First-principles data

transition-state theory on r2SCAN+rVV10 gives the reaction Ge-Se + HCl → Ge-Cl + H-Se of one molecule with one Ge-Se bond in GeSe in non-crystalline form (at one 2.4 Å bond picked as typical, with the attacked Ge bonded to 4 Se, and the leaving Se to 2 Ge at an angle of 98° to the bond) (remark: not checked against measurements; a learned potential made the glass; the highest of 2 saddles; rough, as the saddle's unstable mode wasn't resolved; a higher saddle may lie on the way; no tunnelling or back reaction) a log10 of the attempt frequency in s⁻¹ at 900 °C, including the zero-point energy factor of 12.6.
transition-state theory on r2SCAN+rVV10 gives the reaction Ga-O + H2 → Ga-H + H-O of one molecule with one Ga-O bond in Ga₂O₃ in non-crystalline form (at one 1.78 Å bond picked for a low transition state and for a low product, with the attacked Ga bonded to 4 O, and the leaving O to 2 Ga at an angle of 140° to the bond) (remark: not checked against measurements; a learned potential made the glass; reducing the cations instead may be far more favourable; the attacked bond doesn't fully break; no tunnelling or back reaction) a log10 of the attempt frequency in s⁻¹ at 25 °C, including the zero-point energy factor of 13.7, a log10 of the attempt frequency in s⁻¹ at 400 °C, including the zero-point energy factor of 13.1 and a log10 of the attempt frequency in s⁻¹ at 900 °C, including the zero-point energy factor of 12.8.